Ta2W4Nb [R-3m] by PBEsol => elastic tensor component C44 115.9 GPa, VRH Poisson's ratio 0.329, longitudinal wave velocity of the polycrystalline aggregate 4.843 km/s, vt (polycrystal) 2.443 km/s, Debye temperature (elastic) 321.2 K
cubic Ir-Rh-Hg-Ga compound IrRhHgGa [F-43m] by PBEsol => elastic tensor component C44 27.99 GPa, VRH Poisson's ratio 0.429, longitudinal wave velocity of the polycrystalline aggregate 4.021 km/s, vt (polycrystal) 1.414 km/s, Debye temperature (elastic) 193.3 K
Hf3NbC2N2 [P4/mmm] by PET-OMat-S (machine-learned potential) => elastic tensor component C44 127.0 GPa, VRH Poisson's ratio 0.239, longitudinal wave velocity of the polycrystalline aggregate 6.294 km/s, vt (polycrystal) 3.685 km/s, Debye temperature (elastic) 533.5 K
trigonal In₆PAs₃Sb₂ [P3m1] by PET-OMat-S (machine-learned potential) => elastic tensor component C44 15.07 GPa, VRH Poisson's ratio 0.302, Vickers hardness HV from an empirical formula 2.963 GPa, longitudinal wave velocity of the polycrystalline aggregate 3.637 km/s, vt (polycrystal) 1.936 km/s, Debye temperature (elastic) 204.1 K
tetragonal calcium zinc gallium silicide CaZn₂GaSi [I4mm] by PET-OMat-S (machine-learned potential) => elastic tensor component C44 46.62 GPa, VRH Poisson's ratio 0.222, longitudinal wave velocity of the polycrystalline aggregate 4.984 km/s, vt (polycrystal) 2.978 km/s, Debye temperature (elastic) 369.5 K
tetragonal titanium platinum silicide Ti₂PtSi₂ [P4/mbm] by PET-OMat-S (machine-learned potential) => elastic tensor component C44 101.3 GPa, VRH Poisson's ratio 0.266, longitudinal wave velocity of the polycrystalline aggregate 6.039 km/s, vt (polycrystal) 3.411 km/s, Debye temperature (elastic) 459.0 K
hexagonal Mn-Pb compound Mn₃Pb [P6₃/mmc] by PET-OMat-S (machine-learned potential) => elastic tensor component C44 69.19 GPa, VRH Poisson's ratio 0.330, longitudinal wave velocity of the polycrystalline aggregate 4.788 km/s, vt (polycrystal) 2.411 km/s, Debye temperature (elastic) 332.0 K
rhombohedral zirconium indium arsenide Zr₂InAs [R3m] by PET-OMAD-S (machine-learned potential) => elastic tensor component C44 70.61 GPa, VRH Poisson's ratio 0.303, longitudinal wave velocity of the polycrystalline aggregate 4.645 km/s, vt (polycrystal) 2.468 km/s, Debye temperature (elastic) 293.9 K
trigonal SnGe₃Si₈ [P3m1] by PET-OMAD-S (machine-learned potential) => elastic tensor component C44 36.36 GPa, VRH Poisson's ratio 0.266, Vickers hardness HV from an empirical formula 6.322 GPa, longitudinal wave velocity of the polycrystalline aggregate 6.049 km/s, vt (polycrystal) 3.418 km/s, Debye temperature (elastic) 405.9 K
tetragonal CuGa₂AsS₂ [I-4m2] by PBEsol => elastic tensor component C44 49.65 GPa, VRH Poisson's ratio 0.293, longitudinal wave velocity of the polycrystalline aggregate 5.208 km/s, vt (polycrystal) 2.818 km/s, Debye temperature (elastic) 346.6 K
BaMgPd2Al2 [P-3m1] by PET-MAD-S 1.6 (machine-learned potential) => elastic tensor component C44 19.36 GPa, VRH Poisson's ratio 0.299, longitudinal wave velocity of the polycrystalline aggregate 4.238 km/s, vt (polycrystal) 2.270 km/s, Debye temperature (elastic) 268.5 K
tetragonal niobium nickel silicide NbNiSi [P4/nmm] by MACE-MPA-0 (machine-learned potential) => elastic tensor component C44 105.1 GPa, VRH Poisson's ratio 0.298, longitudinal wave velocity of the polycrystalline aggregate 6.828 km/s, vt (polycrystal) 3.662 km/s, Debye temperature (elastic) 508.2 K